Computed values

crystal & symmetry & theory & calculated VBM–CBM gap [eV] \\
\hline
Al5P2Sb3 & I-4m2 & HSE12s & 1.25 \\